At the r2SCAN level, an In atom (with a share of the trapped electrons; neighbours O at 2.14, 2.28, 2.29, 2.37 and 2.50 Å; nearest metal Zn at 2.75 Å; 2.65 Å from the defect) at interstitial H (charge -1; as a hydroxyl; nearest metals Zn at 2.4 Å, Ga at 2.4 Å, Ga at 2.5 Å, In at 2.7 Å and Zn at 2.7 Å) in InGaZnO$_4$ (amorphous, quench rate = 270 K/ps) (remark: not checked against measurements; a learned potential made the glass; the structure isn't a minimum in HSE06; it may ionize in a larger cell; metals trap two of the electrons, and in HSE06 such forms are almost never as stable as charge +1; without the cell's charged background, about 0.2 eV higher per unit of positive charge; with the core hole its sign may differ) shows an initial-state In 1s binding-energy shift (relative to its element's mean in the defect-free film) of 0.14 eV and an initial-state In 1s binding-energy shift (relative to the same atom without the defect) of -0.05 eV. At the r2SCAN level, an In atom (bonded to 6 O; 2.45 Å from the defect) at an O vacancy holding one H (charge +1; as H on metal; the missing O was bonded to 3 In and 1 Zn; nearest metals In at 1.9 Å, In at 2.5 Å, Zn at 2.6 Å, In at 2.7 Å and In at 3.3 Å) in non-crystalline In–Ga–Zn oxide with [In]:[Ga]:[Zn] = 2:1:1 (remark: not checked against measurements; a learned potential made the glass; includes a lasting rearrangement of the glass; without the cell's charged background, about 0.2 eV higher per unit of positive charge; with the core hole its sign may differ) shows an initial-state In 1s binding-energy shift (relative to its element's mean in the defect-free film) of 0.70 eV and an initial-state In 1s binding-energy shift (relative to the same atom without the defect) of 0.20 eV.